{"compound": "monoclinic ZrMo6O20", "space_group": "C2/m", "method": "rev-vdW-DF2", "ρ [g/cm³]": 4.19, "energy relative to the most stable decomposition products [meV atom⁻¹]": 27}
{"compound": "tetragonal Zr3Al2", "space_group": "P42/mnm", "method": "r²SCAN", "ρ [g/cm³]": 5.31, "energy relative to the most stable decomposition products [meV atom⁻¹]": 37, "E_coh [eV per atom]": 5.29, "density of states at the Fermi energy [per eV per atom]": 0.96, "measured": "density 5.34 g/cm³ (X-ray density)"}
{"compound": "trigonal KLi7(O2)4", "space_group": "P-3m1", "method": "r²SCAN", "ρ [g/cm³]": 2.48, "E_coh [eV per atom]": 3.62}
{"compound": "As2Te2Se", "space_group": "R-3m", "method": "rev-vdW-DF2", "ρ [g/cm³]": 6.03, "energy relative to the most stable decomposition products [meV atom⁻¹]": -15}
{"compound": "cubic Mn4B6O13", "space_group": "I-43m", "method": "r²SCAN+U", "ρ [g/cm³]": 3.71, "energy relative to the most stable decomposition products [meV atom⁻¹]": -2}
{"compound": "tetragonal AgHgCd", "space_group": "I4mm", "method": "r²SCAN+rVV10", "ρ [g/cm³]": 11.84, "energy relative to the most stable decomposition products [meV atom⁻¹]": 43, "E_coh [eV per atom]": 1.76, "density of states at the Fermi energy [per eV per atom]": 0.25}
{"compound": "monoclinic TlBiO2", "space_group": "Pm", "method": "rev-vdW-DF2", "ρ [g/cm³]": 9.22}
{"compound": "monoclinic Ta(AsO3)(TeO3)", "space_group": "P21", "method": "r²SCAN+rVV10", "ρ [g/cm³]": 6.10, "energy relative to the most stable decomposition products [meV atom⁻¹]": 18, "E_coh [eV per atom]": 5.39}
{"compound": "trigonal CoGa", "space_group": "P-31m", "method": "r²SCAN", "ρ [g/cm³]": 8.83, "energy relative to the most stable decomposition products [meV atom⁻¹]": 33, "E_coh [eV per atom]": 3.94, "density of states at the Fermi energy [per eV per atom]": 0.43}
{"compound": "monoclinic SnTa2O6", "space_group": "Cm", "method": "r²SCAN", "ρ [g/cm³]": 7.67, "energy relative to the most stable decomposition products [meV atom⁻¹]": 8, "E_coh [eV per atom]": 6.76}
{"compound": "HfTi2O6", "space_group": "P42/mnm", "method": "r²SCAN", "ρ [g/cm³]": 6.16, "energy relative to the most stable decomposition products [meV atom⁻¹]": 41, "E_coh [eV per atom]": 7.09}
{"compound": "monoclinic LiTi2N3", "space_group": "C2/c", "method": "r²SCAN", "ρ [g/cm³]": 4.31, "energy relative to the most stable decomposition products [meV atom⁻¹]": 9, "E_coh [eV per atom]": 5.82}
{"compound": "hexagonal SiC3", "space_group": "P63mc", "method": "r²SCAN", "ρ [g/cm³]": 2.40, "energy relative to the most stable decomposition products [meV atom⁻¹]": 704, "E_coh [eV per atom]": 6.32}
{"compound": "monoclinic LiMoO2", "space_group": "C2/m", "method": "r²SCAN+U", "ρ [g/cm³]": 5.53, "energy relative to the most stable decomposition products [meV atom⁻¹]": -33}
{"compound": "GaAlTe5", "space_group": "Cm", "method": "r²SCAN+rVV10", "ρ [g/cm³]": 5.40, "energy relative to the most stable decomposition products [meV atom⁻¹]": 5, "E_coh [eV per atom]": 3.09}
{"compound": "GdTiMoO6", "space_group": "Pmc21", "method": "r²SCAN+U", "ρ [g/cm³]": 6.19, "energy relative to the most stable decomposition products [meV atom⁻¹]": 17}
{"compound": "ScTeI", "space_group": "Pmmn", "method": "r²SCAN+D4", "ρ [g/cm³]": 4.84, "energy relative to the most stable decomposition products [meV atom⁻¹]": 5}
{"compound": "HfP2O7", "space_group": "P212121", "method": "r²SCAN", "ρ [g/cm³]": 3.96, "energy relative to the most stable decomposition products [meV atom⁻¹]": 17, "E_coh [eV per atom]": 6.17, "measured": "HfP2O7 (Pa-3): density 4.278 g/cm³ (X-ray)"}
{"compound": "monoclinic Al2Si2O7", "space_group": "C2/m", "method": "r²SCAN", "ρ [g/cm³]": 3.43, "energy relative to the most stable decomposition products [meV atom⁻¹]": 81, "E_coh [eV per atom]": 6.38, "measured": "Al2Si2O7 (metakaolinite): density 2.6 g/cm³ (298 K)"}
{"compound": "orthorhombic Cu2TiTe3", "space_group": "Imm2", "method": "r²SCAN+rVV10", "ρ [g/cm³]": 5.90, "energy relative to the most stable decomposition products [meV atom⁻¹]": 89, "E_coh [eV per atom]": 3.84}
{"compound": "rhombohedral Y14Cu2P6S7", "space_group": "R-3m", "method": "r²SCAN", "ρ [g/cm³]": 4.70, "energy relative to the most stable decomposition products [meV atom⁻¹]": 7, "E_coh [eV per atom]": 5.62, "density of states at the Fermi energy [per eV per atom]": 0.40}
{"compound": "cubic GaAl3", "space_group": "Pm-3m", "method": "revTPSS", "ρ [g/cm³]": 3.85, "density of states at the Fermi energy [per eV per atom]": 0.44}
{"compound": "Ni3Sn4", "space_group": "C2/m", "method": "r²SCAN", "ρ [g/cm³]": 8.71, "energy relative to the most stable decomposition products [meV atom⁻¹]": 7, "E_coh [eV per atom]": 4.03, "density of states at the Fermi energy [per eV per atom]": 0.39, "measured": "density 8.65 g/cm³ (298 K)"}
{"compound": "trigonal CaZrTiN3", "space_group": "P3m1", "method": "r²SCAN+rVV10", "ρ [g/cm³]": 5.21, "energy relative to the most stable decomposition products [meV atom⁻¹]": 76, "E_coh [eV per atom]": 6.41, "density of states at the Fermi energy [per eV per atom]": 0.26}
{"compound": "monoclinic MnCrSe2", "space_group": "C2/m", "method": "r²SCAN", "ρ [g/cm³]": 5.56, "energy relative to the most stable decomposition products [meV atom⁻¹]": 56, "E_coh [eV per atom]": 3.73}
{"compound": "cubic GaAl3As4", "space_group": "P-43m", "method": "r²SCAN+rVV10", "ρ [g/cm³]": 4.12, "energy relative to the most stable decomposition products [meV atom⁻¹]": 3, "E_coh [eV per atom]": 3.88}
{"compound": "orthorhombic Ru4Ga2Al2Si3", "space_group": "Pcca", "method": "r²SCAN", "ρ [g/cm³]": 7.39, "energy relative to the most stable decomposition products [meV atom⁻¹]": 80, "E_coh [eV per atom]": 5.29}
{"compound": "NiGeO3", "space_group": "P21/c", "method": "r²SCAN+U", "ρ [g/cm³]": 5.35, "energy relative to the most stable decomposition products [meV atom⁻¹]": 39}
{"compound": "PoO3", "space_group": "R-3c", "method": "r²SCAN", "ρ [g/cm³]": 7.87, "E_coh [eV per atom]": 3.14}
{"compound": "triclinic Zn4Al12GeN2O27", "space_group": "P-1", "method": "r²SCAN+rVV10", "ρ [g/cm³]": 4.12, "E_coh [eV per atom]": 5.69}
{"compound": "orthorhombic W3O8", "space_group": "Cmmm", "method": "r²SCAN+U", "ρ [g/cm³]": 8.97, "energy relative to the most stable decomposition products [meV atom⁻¹]": 152}
{"compound": "rhombohedral Hg6Cd", "space_group": "R-3", "method": "LDA", "ρ [g/cm³]": 14.04, "energy relative to the most stable decomposition products [meV atom⁻¹]": 5, "density of states at the Fermi energy [per eV per atom]": 0.29}